Computed values

We ran WC on the Au-Bi compound AuBi (space group Fm-3m) (remark: doubtful: it includes the strain energy of another functional's geometry) and found that its formation energy is 0.00 eV/atom.
When Hf3InP (space group Cmcm) is calculated with DFT-HSE06, the formation energy is -0.68 eV/atom.